First-principles data

crystal & space group & system & functional & remark & result \\
\hline
bare Ir(111) & - & reaction Br* + H* → HBr (ligand's removal by adsorbed hydrogen; following HBr → Br* + H*), 1.02 nm² cell & transition-state theory on rev-vdW-DF2//r²SCAN+rVV10 & not checked against measurements; the products lie above the transition state & log10 of the rate constant of crossing the barrier in s⁻¹ (100 °C) -4.5; log10 of the rate constant of crossing the barrier in s⁻¹ (200 °C) -0.6; log10 of the rate constant of crossing the barrier in s⁻¹ (300 °C) 1.9; log10 of the rate constant of crossing the barrier in s⁻¹ (400 °C) 3.7 \\
adsorbate-free Ru(0001) surface & - & ordered monolayer of the carboxylic acid C12H24O3 (R-COOH → RCOO* + ½ H2, R = 11-hydroxyundecyl), 3.97 molecules per nm², 1 per cell & rev-vdW-DF2 & not checked against measurements & reaction energy per molecule (from the uncoated surface and the gas, negative if favourable) -2.20 eV; reaction energy per area (from the uncoated surface and the gas, negative if favourable) -8.7 eV/nm²; work function of the uncoated surface 5.34 eV \\
amorphous InGaZnO4 & - & Ga atom (bonded to 6 O; 3.46 Å from the defect) at interstitial H (charge -1; as H on metal; nearest metals Zn at 1.6 Å, Zn at 1.7 Å, In at 3.2 Å, In at 3.2 Å and Ga at 3.3 Å) & DFT-r2SCAN & not checked against measurements; a learned potential made the glass; usually not the lowest form at this charge; without the cell's charged background, about 0.2 eV higher per unit of positive charge; with the core hole its sign may differ & initial-state Ga 1s binding-energy shift (relative to its element's mean in the defect-free film) -0.14 eV; initial-state Ga 1s binding-energy shift (relative to the same atom without the defect) -0.06 eV \\
atomic F coadsorbed with 8.0 preadsorbed O atoms per nm² on Mo(110) & - & 1.12 nm² cell & rev-vdW-DF2 & - & shortest bond from adsorbate F to surface Mo 2.11 Å \\
the aqueous equilibrium [Hf(OH)4(H2O)2] + C2H4O3 ⇌ [Hf(C2H2O3)(OH)2(H2O)3] + H2O & - & ligand, in any protonation state: glycolate & ωB97M-V/SMD//B3LYP-D4 with 12 explicit outer waters plus a DLPNO-CCSD(T) correction found without them & not checked against measurements, and ωB97M-V/SMD's mean absolute error on binding constants is 1.8 log units & log10 of the equilibrium constant at 25 °C 8.4 \\
4-layer stack of InSe in AbbA BccB AbbA BaaB stacking & - & sites lettered from the bottom, anions in capitals & DFT (LDA) & not checked against measurements & calculated band gap 0.68 eV \\
gaseous RuCl2(CO)2 & - & name: dicarbonyldichlororuthenium & ωB97X-D3(BJ) & - & Ru-Cl distance (center to ligand) 2.278 Å; Ru-C distance (center to ligand) 1.812 Å; C-Ru-C angle 88 degrees; C-Ru-Cl angle 100 degrees; Cl-Ru-Cl angle 153 degrees \\
amorphous Si₃N₄ with 4.3×10¹⁴ cm⁻² NH₂ and 4.3×10¹⁴ cm⁻² NH & - & reaction N-H* + MoCp2H2 → N-MoH(C5H5)2* + H2 (MoCp2H2 = bis(cyclopentadienyl)dihydridomolybdenum), 1.16 nm² cell & optB88-vdW//r²SCAN+rVV10 & r2SCAN+rVV10 missed its lab check on barriers; its edge-sharing tetrahedra may be unusually reactive; one patch of a glass that a learned potential made; the slab has a lower form & activation barrier (from the adsorbed state) 2.54 eV; transition-state energy (relative to the separated reactants) 1.58 eV \\
gaseous Ta(tBu)Cl4⁻ & - & doublet, anion of: (tert-butyl)tetrachlorotantalum & ωB97X-D3(BJ) & - & Hirshfeld charge on the Ta atom 0.46 e; Hirshfeld charge on the tert-butyl ligand -0.31 e; least positive Hirshfeld charge on one Cl atom -0.31 e; most positive Hirshfeld charge on one Cl atom -0.25 e; Hirshfeld spin population on the Ta atom 0.78; Hirshfeld spin population on the tert-butyl ligand 0.04 \\
Ge(100)-(2×1) with the dangling bond of each dimer atom saturated by H & - & band of the umbrella of CH3 bonded to C (mixed with the wag of CH2 bonded to C and N; 3 modes per cell) at the reacting site after the step Ge-H* + Hf(NEtMe)4 → Ge-Hf(NEtMe)3* + HNEtMe, 1.3 nm² cell & r²SCAN+rVV10 & the product may have lower forms & share of the named motion in the band 61 % \\
c-silicon & - & F-vacancy pair (Fᵢ–V_Si), in its lowest form at each charge & DFT-HSE06 & - & change in formation energy at a hydrostatic volume change of -1.5% (charge 0) -59 meV; change in formation energy at a hydrostatic volume change of +1.5% (charge 0) 38 meV; change in formation energy at -2% biaxial strain in the (001) plane in the most favourable orientation (charge 0) -417 meV; change in formation energy at +2% biaxial strain in the (001) plane in the most favourable orientation (charge 0) -91 meV; change in formation energy at -1% strain under uniaxial stress along [110] in the most favourable orientation (charge 0) -199 meV; change in formation energy at +1% strain under uniaxial stress along [110] in the most favourable orientation (charge 0) -40 meV \\
S segregated at the fcc Rh Σ5 (310)[001] symmetric tilt GB & - & interstitial, 1.09 solute atoms per nm² & r²SCAN + Landauer transport & this method missed its lab check on pure metals' clean boundaries; may not be converged & specific resistance added to the clean boundary's -0.006 fΩ m²; specific resistance 0.519 fΩ m²; mean electron reflection probability 55.1 %; Landauer conductance per area 1.062 ×10¹⁵ S/m² \\
Si₀.₅Ge₀.₅(100)-(2×1) surface, each dimer atom capped by one F & - & etch step (*Si)2(*SiF)GeF + HF(g) → (*Si)2GeF2 + *SiHF (HF breaking the Ge-Si dimer bond), at a site where one Ge atom starts bonded to F at 1.74, Si at 2.40, Si at 2.41, Si at 2.46 Å, 1.22 nm² cell & ωB97M-V//r²SCAN+rVV10 & not checked against measurements; one random arrangement of the alloy & adsorption energy before reaction (negative if bound) -0.43 eV; reaction energy (from the separated reactants to the product) -0.89 eV \\
Al(C2H5)3 adsorbed on Al-terminated RuAl(100) precovered with 4.7 C2H5 per nm² & - & 1.07 nm² cell & rev-vdW-DF2 & this method missed its lab check on clean surfaces & adsorption energy (negative if bound) -0.68 eV \\
orthorhombic NiSi (nickel monosilicide) & Pnma, no. 62 & Hf dopant on a Si site (HfSi) & LAK + defect scattering theory & not checked against measurements & residual resistivity in the dilute limit (averaged over directions) 18.0 μΩ cm per at.% \\
single Sn atom on suspended single-layer 1T-HfS₂ with one V_S in the top face & - & - & HSE06+rVV10 on r²SCAN+rVV10 geometries & the same calculation in r2SCAN+rVV10 missed its lab check & binding energy (at its deepest site, against the free atom, positive if bound) 3.10 eV; energy relative to the free atom (at the transition state for passing through) 0.75 eV; energy relative to an adatom on the pristine sheet (at its deepest site) -1.22 eV; energy relative to an adatom on the pristine sheet (at the transition state for passing through) 2.63 eV \\